Calculations on triclinic RbAuBr6 (space group P-1, no. 2) with r2SCAN+rVV10 yield an E_f of -0.63 eV/atom.
With DFT-r2SCAN, we obtain for CuAuSb (space group F-43m) an E_f of 0.03 eV/atom.
Calculations on tetragonal LaAuAsO (space group P4/nmm, no. 129) with DFT-r2SCAN yield an E_f of -1.83 eV/atom.
Calculations on C7H4AsF7N4S3 (space group P-1) with r2SCAN+rVV10 yield an E_f of -0.60 eV/atom.
With r2SCAN+U, we obtain for Rb2CeCuF8 (space group P-1) an E_f of -3.17 eV/atom.
With r2SCAN+U, we obtain for monoclinic Ba2MnSi2O7 (space group C2/c, no. 15) an E_f of -3.13 eV/atom.
Calculations on trigonal CeThIr2P2 (space group P-3m1, no. 164) with DFT-r2SCAN yield an E_f of -1.37 eV/atom.
With DFT-r2SCAN, we obtain for rhombohedral Co2ZnC (space group R-3m, no. 166) an E_f of 0.17 eV/atom.
Calculations on CoNi3Pt12 (space group P4/mmm) with DFT-r2SCAN yield an E_f of -0.10 eV/atom.
With DFT-r2SCAN, we obtain for cubic Ca2CrH6 (space group Fm-3m, no. 225) an E_f of -0.47 eV/atom.
Calculations on rhombohedral LiBa3US6 (space group R-3c, no. 167) with r2SCAN+rVV10 yield an E_f of -2.14 eV/atom.
With r2SCAN+rVV10, we obtain for C24H40N2Si2 (space group P-1) an E_f of -0.13 eV/atom.
Calculations on double perovskite Na2LiAlH6 with DFT-r2SCAN yield an E_f of -0.30 eV/atom.
Calculations on TlMnNpBr6 (space group P-31c) with r2SCAN+U+rVV10 yield an E_f of -1.44 eV/atom.
Calculations on orthorhombic V3W2Si3 (space group Ibam, no. 72) with DFT-r2SCAN yield an E_f of -0.48 eV/atom.
With r2SCAN+U, we obtain for CuCr2O6 (space group P-1) an E_f of -1.51 eV/atom.
With DFT-r2SCAN, we obtain for monoclinic KLuGe2O6 (space group C2/c, no. 15) an E_f of -2.44 eV/atom.
With r2SCAN+rVV10, we obtain for monoclinic SrPdPtBi2 (space group P21/m, no. 11) an E_f of -0.64 eV/atom.
With DFT-r2SCAN, we obtain for orthorhombic NbPtAu (space group Cmcm, no. 63) an E_f of -0.47 eV/atom.
With r2SCAN+rVV10, we obtain for triclinic C10H8CdClN3S (space group P-1, no. 2) an E_f of -0.11 eV/atom.
With DFT-r2SCAN, we obtain for hexagonal TlGaSiO4 (space group P63, no. 173) an E_f of -2.24 eV/atom.
Calculations on tetragonal Sc9ZrIn2 (space group P4/mmm, no. 123) with DFT-r2SCAN yield an E_f of -0.21 eV/atom.
Calculations on Ba2PtZn3 (space group Fmmm) with DFT-r2SCAN yield an E_f of -0.45 eV/atom.
Calculations on monoclinic Zr20Sn13 (space group P2/m, no. 10) with DFT-r2SCAN yield an E_f of -0.64 eV/atom.